Calculations on Os-189 Moessbauer spectrometry of BiFe₂OsO₈ (Cmmm) with DFT (r2SCAN) yield an e²qQ for Os of -17.69 mm/s, an EFG V_zz (Os) of -24.8 ×10²¹ V/m² and a η of the EFG at Os of 0.07.
With r²SCAN+rVV10 with HSE06 band edges, we obtain for a cubic lead telluride (100)/tetragonal Ba₂ZrO₄(001) stack (remark: this method missed its lab check) a CBO (PbTe − Ba₂ZrO₄) of -2.41 eV.
Calculations on holes in Sn5TeS4 (C2/m) with HSE06 with spin–orbit coupling yield a maximum S²σ/τ at 900 K for abs(S) ≥ 100 μV/K of 38 ×10¹⁰ W/(m K² s).
Calculations on Rb2AmO3 (C2/m) with DFT (r2SCAN) yield a V/N of 18.7 Å³/atom.
With HSE06 with spin–orbit coupling, we obtain for the Al₀.₀₆₂₅Ga₀.₉₃₇₅P₀.₆₂₅Sb₀.₃₇₅/germanium interface, (110) orientation, at the in-plane lattice constant of GaAs (remark: this method failed a lab check: barrier for electrons) a CBO (Ge − Al₀.₀₆₂₅Ga₀.₉₃₇₅P₀.₆₂₅Sb₀.₃₇₅) of -0.333 eV.
With r²SCAN with spin–orbit coupling, we obtain for Ni₅Pt₂ (C2/c) a magneto-crystalline anisotropy energy density K_MCA of 1.96 MJ/m³, a magnetocrystalline anisotropy energy of 0.21 meV per magnetic atom, a μ₀H_K of 7.6 T, a magnetic hardness parameter of 2.43 and an upper bound on (BH)_max of 83 kJ/m³.
Calculations on Au-197 Moessbauer spectrometry of Ba₆AuIn₂N (P2₁/c) with DFT (r2SCAN) yield a nuclear quadrupole splitting of Au of 0.49 mm/s, an EFG V_zz (Au) of 4.20 ×10²¹ V/m² and a η of the EFG at Au of 0.77.
With DFT (r2SCAN), we obtain for CaIr₂Zn₃ (P6/mmm) an EFG V_zz (Ir) of -19.1 ×10²¹ V/m², a η of the EFG at Ir of 0.68, an abs(C_Q) for Ir of 378 MHz and a highest nuclear quadrupole resonance frequency of iridium of 203 MHz.